First-principles data

Crystal & Space group & Method & Volume [Å³/atom] \\
\hline
MgYCaSi₂ & Pnma & r²SCAN & 23 \\